Calculations on Gd-doped wurtzite AlN with Gd on 16.7% of cation sites ((0001) film at +3% biaxial strain, one quasi-random Al40Gd8N48 cell) with PBEsol (remark: the same calculation in r2SCAN+rVV10 missed its lab check) yield an electromechanical coupling kt² of 17.3 %.

With LDA, we obtain for Hf-substituted wurtzite Al₀.₆₇Sc₀.₃₃N (cation-site fraction 6.25%) with compensating cation vacancies (cation-site fraction 2.08%) (stress-free, one quasi-random Al28Sc16Hf3N48 cell) (remark: the same calculation in r2SCAN+rVV10 missed its lab check) an electromechanical coupling kt² of 30.5 %.

With PBEsol, we obtain for In-doped wurtzite GaN with In on 16.7% of cation sites ((0001) film at -1% biaxial strain, one quasi-random Ga40In8N48 cell) (remark: not checked against measurements) an electromechanical coupling kt² of 1.3 %.

Calculations on wurtzite AlN with Mg on 25% of the cation sites and Zr on 25% of the cation sites, with the dopants filling adjacent basal planes in turn (stress-free, Al24Mg12Zr12N48 cell) with HSE06 (remark: the same calculation in r2SCAN+rVV10 missed its lab check) yield an electromechanical coupling kt² of 9.7 %.

Calculations on wurtzite AlN with Ga on 4.17% of the cation sites and Lu on 4.17% of the cation sites (stress-free, one quasi-random Al44Ga2Lu2N48 cell) with HSE06 (remark: the same calculation in r2SCAN+rVV10 missed its lab check) yield an electromechanical coupling kt² of 7.5 %.

Calculations on wurtzite Al₀.₇₅Sc₀.₂₅N co-doped with Zn (8.33% of cation sites) and Si (8.33% of cation sites) (stress-free, one quasi-random Al28Sc12Si4Zn4N48 cell) with PBEsol (remark: the same calculation in r2SCAN+rVV10 missed its lab check) yield an electromechanical coupling kt² of 15.3 %.

With LDA, we obtain for In-doped wurtzite Al₀.₇₅Sc₀.₂₅N with In on 16.7% of cation sites (stress-free, one quasi-random Al28Sc12In8N48 cell) (remark: the same calculation in r2SCAN+rVV10 missed its lab check) an electromechanical coupling kt² of 14.0 %.

With r²SCAN+rVV10, we obtain for wurtzite GaN co-doped with Zn (16.7% of cation sites) and Zr (16.7% of cation sites) ((0001) film at 0% biaxial strain, one quasi-random Ga32Zn8Zr8N48 cell) (remark: not checked against measurements) an electromechanical coupling kt² of 8.2 %.

Calculations on wurtzite AlN co-doped with Mg (16.7% of cation sites) and Ti (16.7% of cation sites) ((0001) film at -3% biaxial strain, one quasi-random Al32Mg8Ti8N48 cell) with r2SCAN (remark: the same calculation in r2SCAN+rVV10 missed its lab check) yield an electromechanical coupling kt² of 3.2 %.

Calculations on wurtzite GaN with Mg on 25% of the cation sites and Zr on 25% of the cation sites (stress-free, one quasi-random Ga24Mg12Zr12N48 cell) with PBEsol (remark: not checked against measurements) yield an electromechanical coupling kt² of 25.0 %.

Calculations on Y-doped wurtzite GaN with Y on 16.7% of cation sites (stress-free, one quasi-random Ga40Y8N48 cell) with HSE06 (remark: not checked against measurements) yield an electromechanical coupling kt² of 5.5 %.

Calculations on wurtzite AlN co-doped with Be (4.17% of cation sites) and Ge (4.17% of cation sites) (stress-free, one quasi-random Al44Be2Ge2N48 cell) with r2SCAN (remark: the same calculation in r2SCAN+rVV10 missed its lab check) yield an electromechanical coupling kt² of 5.7 %.